According to DFT (PBE), alpha-LiAlO2 in R-3m (+2.4% biaxial strain in the (0001) plane, other dimensions held) has a strain energy per atom of 13.51 meV atom⁻¹ and a mean in-plane stress σ∥ (positive = tensile) of 10.36 GPa.